Calculated properties

When VCl4 (I222) is calculated with r2SCAN+U+rVV10, the ρ is 2.29 g/cm^3 and the decomposition energy ΔE_d (compound minus competing phases) is 14 meV/atom.
When LaNiSb2 (#129) is calculated with r2SCAN+rVV10, the ρ is 7.54 g/cm^3, the decomposition energy ΔE_d (compound minus competing phases) is 36 meV/atom, the E_coh is 4.54 eV/atom and the density of states at the Fermi energy is 0.65 per eV per atom.
We ran r2SCAN+rVV10 on LuAgOTe (#129) and found that its ρ is 9.13 g/cm^3 and its decomposition energy ΔE_d (compound minus competing phases) is 57 meV/atom.
We ran r2SCAN+rVV10 on HfWTe (#129) and found that its ρ is 12.53 g/cm^3, its E_coh is 6.19 eV/atom and its density of states at the Fermi energy is 0.258 per eV per atom.
We ran DFT (r2SCAN) on Na3TaSe4 (#217) and found that its ρ is 4.51 g/cm^3 and its E_coh is 3.82 eV/atom.
When Sr2MgIrO6 (#225) is calculated with DFT (r2SCAN), the ρ is 6.60 g/cm^3 and the E_coh is 5.26 eV/atom.
When IrSiS (#14) is calculated with DFT (r2SCAN), the ρ is 8.88 g/cm^3 and the E_coh is 5.56 eV/atom.
We ran DFT (r2SCAN) on Cs2OsCdH6 (Fm-3m) and found that its ρ is 4.94 g/cm^3, its decomposition energy ΔE_d (compound minus competing phases) is 273 meV/atom, its E_coh is 2.42 eV/atom and its density of states at the Fermi energy is 0.07 per eV per atom.
When Mn3FeCo4P4 (Pm) is calculated with DFT (PBE), the ρ is 7.18 g/cm^3, the decomposition energy ΔE_d (compound minus competing phases) is 3 meV/atom, the E_coh is 4.83 eV/atom and the density of states at the Fermi energy is 0.37 per eV per atom.
We ran DFT (r2SCAN) on Fe(OH)Cl (#82) and found that its ρ is 3.12 g/cm^3, its decomposition energy ΔE_d (compound minus competing phases) is 81 meV/atom and its E_coh is 3.88 eV/atom.
We ran DFT (PBE) on TaOs2Zn (#225) and found that its ρ is 17.20 g/cm^3, its decomposition energy ΔE_d (compound minus competing phases) is 29 meV/atom, its E_coh is 6.63 eV/atom and its density of states at the Fermi energy is 0.76 per eV per atom.
We ran DFT (PBE) on Sm2CdGe2 (#127) and found that its ρ is 7.81 g/cm^3, its decomposition energy ΔE_d (compound minus competing phases) is -39 meV/atom and its density of states at the Fermi energy is 0.36 per eV per atom.
We ran r2SCAN+rVV10 on bismuth copper oxyselenide (#129) and found that its ρ is 8.95 g/cm^3, its decomposition energy ΔE_d (compound minus competing phases) is -11 meV/atom and its E_coh is 3.82 eV/atom. When BiCuOSe (P4/nmm) is measured, the density is 8.9 g/cm³ (298 K, theoretical density from unit cell).
When KMnSb (#129) is calculated with DFT (r2SCAN), the ρ is 4.03 g/cm^3, the decomposition energy ΔE_d (compound minus competing phases) is -173 meV/atom and the E_coh is 2.77 eV/atom.
We ran DFT (PBE) on CoFeSc2O6 (#146) and found that its ρ is 4.73 g/cm^3, its decomposition energy ΔE_d (compound minus competing phases) is 91 meV/atom and its E_coh is 5.95 eV/atom.
When Cs2BaCaSb2 (#129) is calculated with r2SCAN+rVV10, the ρ is 4.08 g/cm^3, the decomposition energy ΔE_d (compound minus competing phases) is 39 meV/atom and the E_coh is 2.92 eV/atom.
When RbIr2Ge2 (#139) is calculated with DFT (r2SCAN), the ρ is 9.02 g/cm^3, the E_coh is 4.87 eV/atom and the density of states at the Fermi energy is 0.39 per eV per atom.
We ran r2SCAN+U on Ca2CoFeO6 (#14) and found that its ρ is 4.55 g/cm^3 and its density of states at the Fermi energy is 0.01 per eV per atom.
We ran r2SCAN+U on Li2Fe4O7 (P21) and found that its ρ is 3.58 g/cm^3.
When Lu4Ni (P21/c) is calculated with DFT (PBE), the ρ is 10.02 g/cm^3, the decomposition energy ΔE_d (compound minus competing phases) is 9 meV/atom, the E_coh is 4.49 eV/atom and the density of states at the Fermi energy is 1.22 per eV per atom.
We ran DFT (PBE) on NpPd3Be2 (#191) and found that its ρ is 10.51 g/cm^3, its decomposition energy ΔE_d (compound minus competing phases) is 75 meV/atom, its E_coh is 4.38 eV/atom and its density of states at the Fermi energy is 1.01 per eV per atom.
We ran DFT (PBE) on Na2Au3Cd14 (#166) and found that its ρ is 8.43 g/cm^3, its decomposition energy ΔE_d (compound minus competing phases) is 16 meV/atom, its E_coh is 1.27 eV/atom and its density of states at the Fermi energy is 0.33 per eV per atom.
We ran DFT (r2SCAN) on La2Cu2In (#127) and found that its ρ is 7.11 g/cm^3, its decomposition energy ΔE_d (compound minus competing phases) is 0 meV/atom, its E_coh is 3.98 eV/atom and its density of states at the Fermi energy is 0.69 per eV per atom.
We ran r2SCAN+D4 on tungsten diselenide (#187) and found that its ρ is 8.34 g/cm^3 and its decomposition energy ΔE_d (compound minus competing phases) is 23 meV/atom. Measurements on WSe2 (2H, P63/mmc) find a density of 9.35 g/cm³.
When AgLaPdO4 (#15) is calculated with DFT (PBE), the ρ is 7.24 g/cm^3, the decomposition energy ΔE_d (compound minus competing phases) is -18 meV/atom, the E_coh is 4.75 eV/atom and the density of states at the Fermi energy is 0.24 per eV per atom.
We ran DFT (r2SCAN) on BiCuSCl2 (Cmc21) and found that its ρ is 5.66 g/cm^3, its decomposition energy ΔE_d (compound minus competing phases) is 30 meV/atom and its E_coh is 3.06 eV/atom.
We ran DFT (PBE) on Ta4RuB4 (#71) and found that its ρ is 13.73 g/cm^3, its decomposition energy ΔE_d (compound minus competing phases) is 21 meV/atom, its E_coh is 7.88 eV/atom and its density of states at the Fermi energy is 0.49 per eV per atom.
When NbPtIn (#62) is calculated with DFT (r2SCAN), the ρ is 11.92 g/cm^3, the decomposition energy ΔE_d (compound minus competing phases) is 214 meV/atom, the E_coh is 5.18 eV/atom and the density of states at the Fermi energy is 0.44 per eV per atom.
When NaAgBi2S4 (#36) is calculated with r2SCAN+D3, the ρ is 5.77 g/cm^3 and the decomposition energy ΔE_d (compound minus competing phases) is 61 meV/atom.
When aluminum orthoborate (#9) is calculated with DFT (r2SCAN), the ρ is 2.84 g/cm^3, the decomposition energy ΔE_d (compound minus competing phases) is 111 meV/atom and the E_coh is 6.51 eV/atom.
We ran DFT (r2SCAN) on CaYFe2Ni2Ge2Si2 (#115) and found that its ρ is 5.82 g/cm^3, its decomposition energy ΔE_d (compound minus competing phases) is 65 meV/atom, its E_coh is 4.75 eV/atom and its density of states at the Fermi energy is 0.64 per eV per atom.
We ran DFT (r2SCAN) on Fe6NiRh (#139) and found that its ρ is 8.47 g/cm^3, its decomposition energy ΔE_d (compound minus competing phases) is 28 meV/atom, its E_coh is 4.85 eV/atom and its density of states at the Fermi energy is 0.51 per eV per atom.